Simulation summary

Crystal & Symmetry & Method & Result \\
\hline
AgGa4AlS8 & P-42m & PBEsol & stiffness matrix element C33 52.56 GPa; stiffness matrix element C44 23.46 GPa; Poisson's ratio (Voigt–Reuss–Hill average) 0.273; speed of sound (longitudinal, polycrystalline) 4.411 km/s; aggregate shear-wave velocity V_S 2.466 km/s; Debye temperature from elastic constants 295.7 K \\
tetragonal TaPd6Sn intermetallic & P4/mmm, no. 123 & PBEsol & stiffness matrix element C33 275.2 GPa; stiffness matrix element C44 87.70 GPa; Poisson's ratio (Voigt–Reuss–Hill average) 0.322; speed of sound (longitudinal, polycrystalline) 4.927 km/s; aggregate shear-wave velocity V_S 2.526 km/s; Debye temperature from elastic constants 339.0 K \\
hexagonal lanthanum zinc silicide LaZnSi & P63/mmc, no. 194 & HSE06 & stiffness matrix element C33 124.1 GPa; stiffness matrix element C44 62.68 GPa; Poisson's ratio (Voigt–Reuss–Hill average) 0.189; speed of sound (longitudinal, polycrystalline) 5.349 km/s; aggregate shear-wave velocity V_S 3.311 km/s; Debye temperature from elastic constants 384.6 K \\
RuCu5 & R32 & PBEsol & stiffness matrix element C33 317.6 GPa; stiffness matrix element C44 45.00 GPa; orientationally averaged unscreened plasma frequency 3.011 eV; in-plane Drude plasma frequency 3.247 eV; ħω_p,c 2.473 eV; product of resistivity and electron mean free path, averaged over directions 13.43 10⁻¹⁶ Ω m² \\
hexagonal YZrNi4Ga2 intermetallic & P-6m2, no. 187 & PBEsol & stiffness matrix element C33 180.9 GPa; stiffness matrix element C44 48.80 GPa; Poisson's ratio (Voigt–Reuss–Hill average) 0.323; speed of sound (longitudinal, polycrystalline) 5.160 km/s; aggregate shear-wave velocity V_S 2.641 km/s; Debye temperature from elastic constants 357.5 K \\
rhombohedral Sr2PdZn intermetallic & R3m, no. 160 & PBEsol & stiffness matrix element C33 28.85 GPa; stiffness matrix element C44 6.66 GPa; orientationally averaged unscreened plasma frequency 3.879 eV; in-plane Drude plasma frequency 3.876 eV; ħω_p,c 3.885 eV; product of resistivity and electron mean free path, averaged over directions 19.27 10⁻¹⁶ Ω m² \\
hexagonal ScAg2Al3 intermetallic & P6/mmm, no. 191 & PBEsol & stiffness matrix element C33 210.5 GPa; stiffness matrix element C44 56.56 GPa; Poisson's ratio (Voigt–Reuss–Hill average) 0.252; speed of sound (longitudinal, polycrystalline) 5.798 km/s; aggregate shear-wave velocity V_S 3.340 km/s; Debye temperature from elastic constants 424.5 K \\
hexagonal Ti6InSn2 intermetallic & P-62m, no. 189 & PBEsol & stiffness matrix element C33 131.9 GPa; stiffness matrix element C44 66.71 GPa; Poisson's ratio (Voigt–Reuss–Hill average) 0.336; speed of sound (longitudinal, polycrystalline) 5.229 km/s; aggregate shear-wave velocity V_S 2.598 km/s; Debye temperature from elastic constants 328.2 K \\